First-principles data

According to r2SCAN+rVV10, DyNpPo4 in Imm2 has a 6p orbital population per Po atom (occupied states) of 4.3 and an occupied Po 6p band center relative to the Fermi level of -2.23 eV.

According to DFT-r2SCAN, rhombohedral KZn2(BO3)Br2 in R32 has a 3p orbital population per K atom (occupied states) of 6.0, a potassium 3p band centre (filled states only, valence band top at zero) of -11.73 eV, a 3d orbital population per Zn atom (occupied states) of 10, a zinc 3d band centre (filled states only, valence band top at zero) of -4.18 eV, a 2p orbital population per B atom (occupied states) of 1.0 and a boron 2p band centre (filled states only, valence band top at zero) of -4.41 eV.

According to DFT-r2SCAN, cubic CaMg2In in F-43m has a 5s orbital population per In atom (occupied states) of 1.6, an occupied In 5s band center relative to the Fermi level of -5.75 eV, a 5p orbital population per In atom (occupied states) of 3.7 and an occupied In 5p band center relative to the Fermi level of -2.12 eV.

According to DFT-r2SCAN, orthorhombic Ta3Nb13 in Amm2 has a 5d orbital population per Ta atom (occupied states) of 3.9, an occupied Ta 5d band center relative to the Fermi level of -1.68 eV, a 4d orbital population per Nb atom (occupied states) of 4.3 and an occupied Nb 4d band center relative to the Fermi level of -1.65 eV.

According to DFT-r2SCAN, CaAg8Bi3 in P3m1 has a 4d orbital population per Ag atom (occupied states) of 9.9, an occupied Ag 4d band center relative to the Fermi level of -4.85 eV, a 6s orbital population per Bi atom (occupied states) of 2.0, an occupied Bi 6s band center relative to the Fermi level of -10.89 eV, a 6p orbital population per Bi atom (occupied states) of 3.6 and an occupied Bi 6p band center relative to the Fermi level of -2.95 eV.

According to DFT-r2SCAN, tetragonal CsK2ReO4 in I-4 has a 5p orbital population per Cs atom (occupied states) of 5.9, a cesium 5p band centre (filled states only, valence band top at zero) of -7.99 eV, a 3p orbital population per K atom (occupied states) of 6.0, a potassium 3p band centre (filled states only, valence band top at zero) of -13.64 eV, a 5d orbital population per Re atom (occupied states) of 4.3 and a rhenium 5d band centre (filled states only, valence band top at zero) of -4.11 eV.

At the DFT-r2SCAN level, TbZn12 in I4/mmm shows a 5d orbital population per Tb atom (occupied states) of 3.3, an occupied Tb 5d band center relative to the Fermi level of -2.22 eV, a 3d orbital population per Zn atom (occupied states) of 10 and an occupied Zn 3d band center relative to the Fermi level of -7.83 eV.

At the DFT-r2SCAN level, hexagonal Ti5Sn3P in P63/mcm shows a 3d orbital population per Ti atom (occupied states) of 3.0, an occupied Ti 3d band center relative to the Fermi level of -1.66 eV, a 5s orbital population per Sn atom (occupied states) of 1.4, an occupied Sn 5s band center relative to the Fermi level of -7.99 eV, a 5p orbital population per Sn atom (occupied states) of 3.1 and an occupied Sn 5p band center relative to the Fermi level of -2.96 eV.